Calculated properties

With HSE06, we obtain for the (100) face of tetragonal YRh$_3$P (I4mm) (film thickness 5.9 Å) a calculated bandgap energy of 0.00 eV.